Computed values

According to r2SCAN meta-GGA, the VGa(001) surface in #123 (Ga-terminated, with V beneath and, on the other side, V-terminated, with Ga beneath) has an average surface formation energy of 2.28 J m-2 and a directionally averaged mean tensile surface stress f of 1.7 N/m.

According to HSE06 hybrid DFT, the zinc-cadmium pair (Zn_In–Cd_In) in indium phosphide has an E_bind for Fermi level in the middle of the gap (energy released on pairing) of -0.29 eV and an E_bind for Fermi level at the conduction band minimum (energy released on pairing) of -0.29 eV.

At the HSE06 hybrid DFT level, the (010) surface of Sr2CrN3 in P-1 (ending in Sr over N, from the bulk band edges) (remark: The ionisation energy lies outside the usual range, so it may be wrong) shows an electron affinity of -0.2 eV.

According to PBE0, Sr on Hf's site next to a vacancy of O in monoclinic HfO2 in P21/c has an E_bind for Sr_Hf⁻² + V_O⁺² -> (Sr_Hf-V_O)⁰ (energy released on pairing) of 1.99 eV, an E_bind for Sr_Hf⁻² + V_O⁺¹ -> (Sr_Hf-V_O)⁻¹ (energy released on pairing) of 1.27 eV and an E_bind for Sr_Hf⁻² + V_O⁰ -> (Sr_Hf-V_O)⁻² (energy released on pairing) of 0.35 eV.

At the r2SCAN with HSE06 band edges level, a sulfur dopant on a nitrogen site (S_N) in BaSi7N10 in #7 (2a site (0.22, 0.16, 0.34), most favorable growth conditions for the defect) (remark: further charges may be stable) shows a ΔEf(q = +1) with the Fermi energy at the VBM of -0.21 eV, a ΔEf(q = 0) with the Fermi energy at the VBM of 3.83 eV and a ΔEf(q = -1) with the Fermi energy at the VBM of 8.09 eV.

According to r2SCAN+rVV10 with HSE06 band edges, S vacancy in Cs3AsS4 in Pnma (site 4c at 0.21 0.25 0.75) (remark: further charges may be stable; From another starting structure this defect rearranged the whole cell, so a lower form exists, its energies are upper limits, and its levels may be wrong) has a PL FWHM (300 K, electron capture, initial charge +1) of 0.54 eV.

At the r2SCAN+rVV10 level, MnTaS4 in #10 shows an energy per unit area required to peel a layer from the bulk of 21.0 meV/Å^2, a layer exfoliation energy (ΔE_exf) of 72 meV atom⁻¹, an exfoliation energy relative to a lower-energy bulk stacking of 21.3 meV/Å^2, a monolayer density of states at the Fermi level of 0.32 per eV per atom and a work function W of the 2D sheet of 5.64 eV.

According to r2SCAN with HSE06 band edges, an oxygen vacancy (V_O) in calcium scandate in #63 (4c (0, 0.45, 0.25)) (remark: further charges may be stable) has a full width at half maximum of the emission band at 300 K for hole capture at charge +1 of 0.59 eV.